formula & space group & system & observed & theory & result \\
\hline
stannite Cu$_2$HgSiTe$_4$ & - & chlorine-for-tellurium substitution, 1 of 16 replaced & - & PBEsol0 & calculated largest E$_g$ near the Fermi energy 1.066 eV; calculated occupied-unoccupied gap 1.066 eV; total magnetic moment per cell 1 μ_B; largest local spin magnetic moment μ$_{spin}$ 0.309 μ_B \\
chalcopyrite silver gallium disulfide & I$\bar{4}$2d & tellurium-for-silver substitution, 25% Te-doped & undoped AgGaS2 (chalcopyrite, I-42d): band gap = 2.64 eV & r2SCAN+SOC & calculated largest E$_g$ near the Fermi energy 0.349 eV; calculated occupied-unoccupied gap 0.121 eV \\